{"formula": "V3Tl2NaF12", "sg": "R-3m, #166", "xc": "r2SCAN+U", "nearest neighbours (V–F) [Å]": 1.89, "nearest neighbours (Na–F) [Å]": 2.40, "nearest neighbours (Tl–F) [Å]": 2.68}